Simulation summary

Crystal	Symmetry	Case	Method	Remark	Ionisation energy [eV]
NaLiAl₂O₄(010) surface	No. 12	5.7 Å thick film	PBEsol	-	5.59
GaAlPSb	P3m1	(11-20) surface, 6.1 Å film	PBE	-	5.15
GeSi₂(100) surface	No. 12	5.9 Å film with H-terminated surfaces	PBE	-	4.87
MgSiO₃(100) surface	No. 12	6.3 Å thick film	PBE+D4	-	7.71
Bi₂S₃	-	free-standing 2D crystal	PBEsol	-	6.52
ScBiSb₂Te₆	No. 6	free-standing 2D crystal, number of layers: 2	LDA	doubtful	5.50
Al₂CS(112̄0) surface	No. 160	5.2 Å thick film	PBE0@PBE	doubtful: the step to a band edge, which was taken from another method's bands, may not hold here	5.33
Sr₂CN₂Cl₂(010) surface	No. 12	6.3 Å thick film	PBEsol	-	4.66
MgZnSe₂(112̄0) surface	No. 160	6.1 Å thick film	PBE0@PBE	-	6.88
VCrO₂Cl₂	-	free-standing 2D crystal	r2SCAN+rVV10	doubtful	5.91
Hg₂STe(112̄0) surface	No. 160	8.7 Å thick film	PBE+D3	-	5.06
GaAlO₃(112̄0) surface	No. 148	7.4 Å thick film	HSE06@PBE	-	8.39
Na₆SiTe(112̄0) surface	No. 187	10.6 Å thick film	PBE	-	2.54
BAl₂P₂As(100) surface	No. 44	5.5 Å thick film	PBEsol	-	5.40
ZrSn2Se6	C2/m	sheet, 2 layers	HSE03	-	6.29
Pb₃SnO₄	No. 25	free-standing 2D crystal, 1L nanosheet	r²SCAN	doubtful	5.11
Ca2Cl3Br	P-6m2	(11-20) surface, 11.8 Å film	PBE+D3(BJ)	-	6.09
KSbSe₂(001) surface	No. 13	6.3 Å thick film	PBE	-	4.89
ZrSnS₄	No. 10	free-standing 2D crystal, 1L nanosheet	rev-vdW-DF2	-	6.75
InAlP₂(112̄0) surface	No. 160	6.0 Å thick film	PBE	-	5.34
GaAlAs₂	-	(112̄0)-oriented film, approx. thickness: 8 Å, orientation: {110} (parent cubic basis), substitution: Sb for outermost As	PBEsol	-	4.58
In₅P₂AsSb₂(112̄0) surface	No. 160	4.4 Å thick film	r²SCAN	-	5.30
niningerite (MgS)	-	(110) facet, 7.3 Å thick film	PW91	-	5.25
K₂Zn₆O₇(100) surface	No. 136	10.8 Å thick film	PBE0@PBE	-	6.84